Simulation summary

Compound	Symmetry	Case	Functional	Remark	Result
zincite (zinc(II) oxide)	-	C_O, charge -1, spin 1/2, about C1 symmetry, nucleus: Zn with 1 C at 1.96 Å and 3 O at 1.98 to 2.03 Å, 1.96 Å from the atom with the most spin	DD-PBE0 on HSE06 geometries	-	⁶⁷Zn quadrupolar coupling constant CQ -16.4 MHz; net unpaired spin inside the atomic Voronoi polyhedron 0.066 electrons
indium gallium zinc oxide	P2/m, No. 10	N_O–F_O complex, Ga and Zn ordered in rows, charge +1, spin 1/2, on the O site with 2 Ga and 2 Zn at a mean 2.03 Å and the O site with 3 In and 1 Zn at a mean 2.12 Å, about Cs symmetry, nucleus: Zn with 4 O at 1.94 to 2.02 Å, 2.57 Å from the atom with the most spin	DD-PBE0 on HSE06 geometries	-	⁶⁷Zn quadrupolar coupling constant CQ 8.79 MHz; net unpaired spin inside the atomic Voronoi polyhedron 0.015 electrons
disilicon dinitride oxide	Cmc2_1, No. 36	Zn_Si, charge +1, spin 3/2, about C1 symmetry, nucleus: Zn with 1 O at 1.81 Å and 3 N at 1.92 to 1.97 Å, part of the defect, 1.97 Å from the atom with the most spin	DFT-HSE06	not fully relaxed	⁶⁷Zn quadrupolar coupling constant CQ -20.0 MHz; quadrupole asymmetry parameter 0.50; net unpaired spin inside the atomic Voronoi polyhedron 0.043 electrons; s-projected spin magnetization within the atom's PAW sphere -0.014 electrons; l = 1 component of the spin population in the atom's PAW sphere -0.022 electrons; atomic d spin population ρd (PAW sphere) 0.076 electrons
diamond cubic elemental silicon	-	Zn_Si–In_Si complex, charge 0, spin 1/2, about Cs symmetry, nucleus: Zn with 3 Si at 2.32 to 2.38 Å and 1 In at 2.89 Å, part of the defect, 2.38 Å from the atom with the most spin	r2SCAN on HSE06 geometries	the cell is far too small for this state	⁶⁷Zn quadrupolar coupling constant CQ 59.6 MHz; net unpaired spin inside the atomic Voronoi polyhedron 0.064 electrons
4H-carborundum	-	Zn_Si, 4H polytype, charge 0, spin 1, on the hexagonal site of Si, about Cs symmetry, nucleus: Zn with 4 C at 1.96 to 2.12 Å, part of the defect, 2.12 Å from the atom with the most spin	DFT-HSE06	-	⁶⁷Zn quadrupolar coupling constant CQ -42.9 MHz; quadrupole asymmetry parameter 0.17; net unpaired spin inside the atomic Voronoi polyhedron 0.155 electrons; s-projected spin magnetization within the atom's PAW sphere -0.017 electrons; l = 1 component of the spin population in the atom's PAW sphere 0.107 electrons; atomic d spin population ρd (PAW sphere) 0.059 electrons
bixbyite indium sesquioxide	Ia-3, No. 206	Zn_In, charge 0, spin 1/2, on the In site with 6 O at a mean 2.19 Å, about C2 symmetry, nucleus: Zn with 6 O at 2.10 to 2.20 Å, part of the defect, 2.1 Å from the atom with the most spin	r2SCAN on HSE06 geometries	a lower, rearranged state exists	⁶⁷Zn quadrupolar coupling constant CQ -3.75 MHz; net unpaired spin inside the atomic Voronoi polyhedron 0.034 electrons